First-principles data

Compound	Symmetry	System	Method	Result
K1 Sb2	C2/m, no. 12	start: r²SCAN	GW (G0W0@r2SCAN)	calculated bandgap 0.78 eV
Cl3 In1 Ni1	Pm-3m, no. 221	-	r2SCAN+U+rVV10	cell volume per atom 22.1 Å³ per atom